Simulation summary

With r2SCAN+rVV10 shifted to the HSE06 gap, we obtain for K3Ce2NpSe6 in C2/m, #12 a calculated onset above band gap of 0.29 eV, an onset of direct absorption at 10 per μm of 2.93 eV, a direct absorption at 589 nm of 0.00 per μm and an efficiency of an ideal solar cell 0.5 μm thick by direct absorption of 11.3 %.
With HSE06, we obtain for Rb2NiRhF6 in I4/mmm, #139 a calculated least direct gap of 3.05 eV.
Calculations on Na3Ca2PuO6 in C2/m, #12 with r2SCAN+U yield a sizes of spin moments (with spin-orbit coupling, Pu) of 2.60 μB and a net spin moment (with spin-orbit coupling) of 2.84 μB per formula unit.
With r2SCAN, we obtain for Na2CeMnS4 in Imma, #74 an electron mass (along b) of 8.6 m_e.
With r2SCAN, we obtain for Hf3Zr3FeTe2 in P-62m, #189 a shear modulus of 64.3 GPa, a Young's modulus of 164 GPa, a Poisson ratio of 0.27, a density of 9.88 g/cm³, a hydrostatic bulk modulus of 121 GPa and a universal anisotropy index of 0.29.
Calculations on SrCr2(P2O7)2 in P-1 with r2SCAN+U yield an other spins edge below the valence band top of 1.06 eV and an other spins edge above the conduction band bottom of 1.07 eV.
With r2SCAN, we obtain for 6H-perovskite Ba3BiRu2O9 a mean Bader charge (Ba) of 1.62 e, a mean Bader charge (Bi) of 2.02 e, a mean Bader charge (Ru) of 1.92 e and a mean Bader charge (O) of -1.19 e.
Calculations on Yb2Be2NiSi2O10 in P2_1/c, #14 with r2SCAN+U yield an effective density of valence states at 300 K of 3.4e+20 per cm³, a distance to the next valence band of its spin of 0.00 eV and a distance to the valence top of the other spin of 0.61 eV.
Calculations on Np-237 Mossbauer data on RaNpO3 in Imma, #74 with r2SCAN yield an isomer shift against NpAl2 (Np) of -10 mm/s.
Calculations on NaLiGe4O9 in Pca2_1, #29 with r2SCAN shifted to the HSE06 gap yield a refractive index at long wavelengths of 1.72, an electronic permittivity of 2.97, a refractive index at 589 nm of 1.75, a birefringence at long wavelengths of 0.003, a birefringence at 589 nm of 0.003 and a Abbe number of 50.
With HSE06, we obtain for NiFeIrO6 in P-31c, #163 a calculated band gap of 0.00 eV.
With r2SCAN, we obtain for Y(SeO3)F in P-1, #2 an electron mass (at 5° from [111]) of 0.84 m_e, an electron mass (at 20° from [11−1]) of 3.7 m_e and an electron mass (at 16° from [1−10]) of 9.7 m_e.
Calculations on Y4Au5In in P4/mmm, #123 with r2SCAN yield a mean Bader charge (Y) of 1.76 e, a mean Bader charge (Au) of -1.49 e and a mean Bader charge (In) of 0.41 e.
With r2SCAN, we obtain for Y5Ir4Au in P4/mmm a reflectance (450 nm) of 34 %, a reflectance (550 nm) of 49 %, a reflectance (633 nm) of 67 % and a reflectance (650 nm) of 69 %.
With r2SCAN+rVV10, we obtain for C7H8Cu2N16 in P-1, #2 a calculated band gap of 0.93 eV.
Calculations on CsCmTe2 in R-3m, #166 with r2SCAN+rVV10 yield a distance to the next valence band of its spin of 0.00 eV.
Calculations on K3NpV2Se6 in C2/m, #12 with r2SCAN+rVV10 yield a nearest neighbours (V–Se) of 2.65 Å, a nearest neighbours (Np–Se) of 2.82 Å and a nearest neighbours (K–Se) of 3.15 Å.
Calculations on C12H11CdCl2N5O3 in P-1, #2 with r2SCAN+rVV10 yield a mean Bader charge (Cd) of 1.23 e, a mean Bader charge (C) of 0.39 e, a mean Bader charge (O) of -0.74 e, a mean Bader charge (N) of -0.79 e, a mean Bader charge (H) of 0.14 e and a mean Bader charge (Cl) of -0.67 e.
With HSE06, we obtain for Ga2Si2O7 in C2/m, #12 a calculated least direct gap of 5.74 eV and a calculated band gap with spin-orbit coupling of 5.74 eV.
Calculations on Ti5Ru4Ga in P4/mmm with r2SCAN yield a states at the Fermi level of 0.40 per eV per atom.
Calculations on YNi4Al8 in I4/mmm, #139 with r2SCAN yield a mean Bader basin volume (Y) of 14.8 Å³, a mean Bader basin volume (Ni) of 20.3 Å³ and a mean Bader basin volume (Al) of 11.0 Å³.
With r2SCAN, we obtain for Ti2NbFe3 in P4/mmm, #123 a states at the Fermi level per eV per atom of its element (Ti 3d) of 0.43, a states at the Fermi level per eV per atom of its element (Nb 4d) of 0.85 and a states at the Fermi level per eV per atom of its element (Fe 3d) of 0.75.
With r2SCAN+rVV10, we obtain for C8H10MnN12 in P-1, #2 a calculated least direct gap of 1.61 eV.
Calculations on PbTiO3 (lead titanate) in P2/c, #13 with r2SCAN yield a mean Bader charge (Pb) of 1.40 e, a mean Bader charge (Ti) of 2.25 e and a mean Bader charge (O) of -1.22 e.